## α-cristobalite SiO2(101) with 4.9 single silanols per nm², reaction La-O-H* + Sn(NMe2)4 → La-O-Sn(NMe2)3* + HNMe2 (next cycle's ligand exchange; following O-H* + LaCp3 → O-La(C5H5)2* + CpH and then O-La(C5H5)2* + H2O → O-La(C5H5)(OH)* + CpH and then O-La(C5H5)(OH)* + H2O → O-La(OH)2* + CpH; the grafted La is bonded to two O and two OH of the surface), 1.63 nm² cell
rev-vdW-DF2//r²SCAN+rVV10 results
remark: not checked against measurements; the reference surface relaxed to a lower form; the starting fragment isn't quite the equation's
energy of adsorption of the unreacted species (exothermic taken as negative): -1.75 eV
ΔE from infinitely separated reactants to infinitely separated products: -1.22 eV
reaction energy from isolated reactants to adsorbed products (before desorption): -1.99 eV
ΔE for desorption of the volatile product: 0.78 eV

## fluorine-passivated α-Al$_{2}$O$_{3}$(0001) with 10.2 fluorine atoms per nm², ligand transfer F* + SiCl3(CH3) → Cl* + SiFCl2(CH3), which hands Cl to a top Al atom (originally bonded to 2 O and 2 F), 1.37 nm² surface cell
ωB97M-V//r²SCAN+rVV10 results
remark: not checked against measurements; the starting site has a lower form
adsorption energy of the unreacted molecule (negative = exothermic): -0.56 eV
ΔE$_{r}$ from isolated reactants to desorbed products: -0.33 eV
reaction energy from the separated reactants to the adsorbed products, before desorption: -0.61 eV
desorption energy of the gaseous reaction product: 0.28 eV

## Si(111) with one Cl on each top Si atom, etch step (*Si)2SiCl2 + H(g) → (*Si)SiHCl2 + *Si• (H• breaking the Si-Si back bond; once the site has reacted with 1 Cl2), 1.15 nm² surface cell
RPBE//r²SCAN+rVV10 results
remark: not checked against measurements; an adsorbed atom starts beneath the surface; includes the strain of a crowded layer
adsorption energy of the unreacted molecule (negative = exothermic): 0.06 eV

## Ge(111), with one H on each top Ge atom, etch step (*Ge)SiBr3 + HF(g) → *GeH + SiBr3F(g) (HF breaking the last Si-Ge back bond), 1.25 nm² cell
HSE06-D3(BJ)//r²SCAN+rVV10 with a ωB97M-V cluster correction results
remark: not checked against measurements
adsorption energy of the pre-reaction complex (negative if exothermic): -0.19 eV
relative energy of the separated products (separated reactants = 0): -0.54 eV
reaction energy from separated reactants to adsorbed products: -0.92 eV
energy required to desorb the volatile reaction product: 0.38 eV